| Crystal | Space group | System | Method | Result |
|---|---|---|---|---|
| monoclinic Co3Ni3Sn4S4 | Cm | +0.8% biaxial strain parallel to (001) | PET-OMat-S (machine-learned potential) | energy difference ΔE with respect to the unstrained lattice 0.898 meV/atom; average in-plane stress (tensile positive) 1.094 GPa |
| monoclinic MnNbSi2 | P21 | uniaxial ε_[010] = +1.6%, ε⊥ = 0 | MACE-MPA-0 (machine-learned potential) | energy difference ΔE with respect to the unstrained lattice 3.186 meV/atom; σ_uniaxial (tensile > 0) 4.354 GPa |
| hexagonal LaThRu6B4 | P6/mmm | -3% biaxial strain parallel to (10-10) | MACE-MPA-0 (machine-learned potential) | energy difference ΔE with respect to the unstrained lattice 27.13 meV/atom; average in-plane stress (tensile positive) -10.96 GPa |
| AgBiCl4 | - | isolated sheet, εxx = +4%, other strain components zero, x ∥ shortest lattice vector | PBE | energy difference ΔE with respect to the unstrained lattice 6.423 meV/atom; in-plane uniaxial stress (+ tensile, − compressive) 0.967 N/m |
| HfO2 | P42/nmc | +1% uniaxial strain along [001] | PBEsol | energy difference ΔE with respect to the unstrained lattice 0.906 meV/atom; σ_uniaxial (tensile > 0) 3.047 GPa |
| orthorhombic TaVO5 | Pmn21 | -3% biaxial strain parallel to (100) | PBE | energy difference ΔE with respect to the unstrained lattice 18.95 meV/atom; average in-plane stress (tensile positive) -8.182 GPa |
| ceria (ceric oxide) | Fm-3m | +0.5% biaxial strain parallel to (111) | LAK | energy difference ΔE with respect to the unstrained lattice 0.275 meV/atom; average in-plane stress (tensile positive) 1.027 GPa |
| trigonal Bi2SbTe3 | P3m1 | +2% biaxial strain parallel to (0001) | PET-OMAD-S+D3(BJ) (machine-learned potential) | energy difference ΔE with respect to the unstrained lattice 2.542 meV/atom; average in-plane stress (tensile positive) 0.680 GPa |